According to rev-vdW-DF2, substitutional Sn at the Si site 0.7 Å below the Si/Ti-terminated TiSi(210) surface (b < c < a setting) has a height of Sn above the clean surface's top atoms of -0.03 Å, a displacement of Sn from the lattice site of 0.65 Å, a distance from Sn to the nearest Si of 2.53 Å, a distance from Sn to the nearest Ti of 2.62 Å, a Bader charge of Sn of -0.70 e and a largest displacement of a host atom of 0.17 Å.
According to binary-encounter-Bethe (BEB) theory on G0W0 levels//ωB97X-D3(BJ), gaseous RuEt (name: ethylruthenium) (remark: not checked against measurements; a species has a lower, rearranged form) has an electron-impact ionization rate coefficient (Maxwellian electrons, kT = 2 eV) of 1.5e-15 m³/s, an electron-impact ionization rate coefficient (Maxwellian electrons, kT = 3 eV) of 7.7e-15 m³/s, an electron-impact ionization rate coefficient (Maxwellian electrons, kT = 5 eV) of 3.4e-14 m³/s and an electron-impact ionization rate coefficient (Maxwellian electrons, kT = 10 eV) of 1.3e-13 m³/s.
According to PBE0-D3(BJ) on r²SCAN+rVV10 geometries, the reaction Si-O + NH3 → Si-NH2 + H-O of one molecule with one Si-O bond in a-ZrSiO4 (one representative site: d(Si–O) = 1.68 Å, attacked Si neighbors 4 O, leaving O neighbors 2 Si + 1 Zr, ∠Si–O–X = 87°, 123° from this bond) (remark: a learned potential made the glass; the highest of 3 saddles; a higher saddle may lie on the way) has a theoretical gap of the cell at Γ (at the transition state) of 5.45 eV.
According to r²SCAN, an O atom (bonded to 1 In, 1 Ga and 1 Zn; 3.37 Å from the defect) at an O vacancy (charge +2; the missing O was bonded to 1 Ga and 2 Zn; nearest metals Zn at 2.4 Å, Zn at 2.5 Å, Ga at 3.0 Å, Zn at 3.1 Å and Ga at 3.3 Å) in amorphous In-Ga-Zn-O (In:Ga:Zn = 1:1:2) (remark: not checked against measurements; a learned potential made the glass; without the cell's charged background, about 0.2 eV higher per unit of positive charge; with the core hole its sign may differ) has an initial-state O 1s binding-energy shift (relative to its element's mean in the defect-free film) of -0.15 eV and an initial-state O 1s binding-energy shift (relative to the same atom without the defect) of -0.37 eV.
According to ωB97M-V/SMD//B3LYP-D4, the Si-O bond-breaking step in wet etching of low-k SiCOH (modeled by the Si(CH3)F2-OSiH3 cluster) by H3PO4 in water (3 extra explicit H2O, [etchant] = 1 M, associative pathway) (remark: this method missed its lab check; in ωB97M-V/SMD it lies below a neighboring minimum, so is no barrier from that side) has a Gibbs energy of the third transition state relative to the separated reactants (Si-O breaks, 25 °C) of 59.9 kJ/mol.
According to HSE, Si on Hf's site near the interface of HfO2 on Si(001) (interface 2 (bottom Si(001) face against a-HfO2), d = 2.9 Å into the HfO2, site bonded to 6 O atoms) (remark: one site in one model) has a net spin moment (charge state 0) of 0.00 μB, a length of the Si atom's shortest bond, to O (charge state 0) of 1.603 Å and an intrinsic atomic orbital (IAO) charge of the Si atom (charge state 0) of 1.74 e.
At the PBEsol ΔSCF on r²SCAN+rVV10 geometries level, a surface Pd atom (bonded to 9 Pd, and to N of the adsorbate; 0.2 Å above the adsorbate-free surface's top heavy atom) beside reacted NF3 (split into F2N (on Pd) and F (on Pd)) on bare Pd(111) (coverage 0.95 per nm²) (remark: its lab check passed, but had no case like this; other products may be lower) shows a core-level Pd 3d5/2 binding energy (from the Fermi level, calibrated to one measured line) of 336.08 eV and a core-level Pd 3d5/2 binding-energy shift (relative to the substrate's own line) of 0.99 eV.
According to ωB97M-V//r²SCAN+rVV10 with a CCSD(T) cluster correction, the etch step (*Si)2(*SiH)SiF + HF(g) + H2O(g) → (*Si)2SiF2 + *SiH2 + H2O(g) (HF breaking the Si-Si dimer bond, with H2O as the proton's relay) on Si(100)-(2×1), with one H on each dimer atom (1.18 nm² cell) (remark: not checked against measurements) has a co-adsorption energy of both molecules before reaction (negative if bound) of -0.81 eV.